{"formula": "single-layer SnS with the SnS structure", "case": "at +2% strain along the armchair axis with the other axis held, uniform polarization reversal at fixed lattice, s is the path length over all atoms", "xc": "r2SCAN+rVV10", "remark": "not checked against measurements", "energy at a distance of 0.15 Å along the path minus the initial energy [meV per 4-atom cell]": 27.9, "energy at a distance of 0.32 Å along the path minus the initial energy [meV per 4-atom cell]": 100.2, "energy at a distance of 0.49 Å along the path minus the initial energy [meV per 4-atom cell]": 131.1, "energy at a distance of 0.67 Å along the path minus the initial energy [meV per 4-atom cell]": 107.1, "energy at a distance of 0.85 Å along the path minus the initial energy [meV per 4-atom cell]": 89.2}